DFT (r2SCAN) gives K3Ag3SbAs in R3m a volume of 29 Å³/atom.
hybrid DFT (HSE06) gives a neutral Mn interstitial in TlMnAsI6 in P312 (27-atom cell, from the pure elements) a defect formation energy of -1.0 eV.
HSEsol predicts that the (001) face of Mg8PdAu2 in Immm (6.2 Å slab) (remark: doubtful: it includes the strain energy of another functional's geometry) has a surface energy of 1.0 J/m2.
DFT (r2SCAN) gives NaLi3Au4Br8 in R-3m an energy of formation of -1.0 eV/atom.
DFT (r2SCAN) predicts that a Bi dopant on a Ni site (Bi_Ni) in La3NiAlS7 in P63 (1/4 substitution) (remark: not the ground state) has a lattice constant a of 10.20 Å, a lattice constant c of 6.191 Å, a mean distance from the doped site to its 6 nearest neighbours of 2.762 Å and a change in volume per atom of 2.089 %.
GAM gives the (100) face of HgP2 in Pna21 (19.6 Å slab) an ionization energy of 4.7 eV.
PET-MAD-S 1.6 (machine-learned potential) predicts that a neutral vacant Hf site (Va_Hf) (site 1 of 7) in Hf7TaC6N2 in Cm (vs. pure elements, 48 atoms/cell) has a defect formation energy of 5.7 eV.
DFT (r2SCAN) gives Ga substituting for Cd (site 2 of 2) in Cd2ZnSe3 in P3m1 (1 in 8) a substitution energy of 1.1 eV.
rMS-RPBEl gives NaCl-type SnTe a calculated band gap of 0.0 eV. In experiments on it, the band gap is 0.3 eV (rock-salt, 0 K, direct).
DFT (r2SCAN) predicts that CoIrPt2Si2 in P-4m2 has a density of 14.05 g/cm³, a mean distance to the nearest neighbour of 2.327 Å, a mean distance from Co to its 12 nearest neighbours of 2.631 Å and a mean distance from Ir to its 12 nearest neighbours of 2.631 Å.
SevenNet-0 (machine-learned potential) predicts that a vanadium dopant on a Zr site in Y4ZrSi3 in P-31m (1/4 substitution) has a substitution energy of 1.5 eV.
hybrid DFT (HSE06) gives the (10-10) face of Mg5Bi in R32 (9.6 Å slab) (remark: doubtful: it includes the strain energy of another functional's geometry) a surface energy of 0.6 J/m2.
r²SCAN+rVV10 gives CoAu2AgIn in P3m1 a net moment of 0.4 μB/atom.
hybrid DFT (HSE06) gives a neutral vacant Zn site (Va_Zn) in Zn2CrAl3O8 in R-3m (supercell of 28 atoms) a calculated gap between filled and empty levels of 0.986 eV, a net spin moment of the cell of 4 μB and a largest spin moment on one atom of 1.979 μB.
vdW-DF3-opt2 gives the (010) face of PdNi2Ge2 in Pm (12.9 Å slab) a work function of 4.9 eV.
DFT (r2SCAN) gives Hf4NiSi in I422 a density of states within about 0.4 eV of the Fermi level of 0.982 states/eV per atom.